First-principles data

* B impurity at the fcc Cu Σ9 (221)[1-10] symmetric tilt GB, solute coverage 1.3 atoms/nm²: r²SCAN (remark: this method missed its lab check) impurity segregation energy at its preferred segregation site, relative to its preferred site in bulk copper (negative if bound) -1.36 eV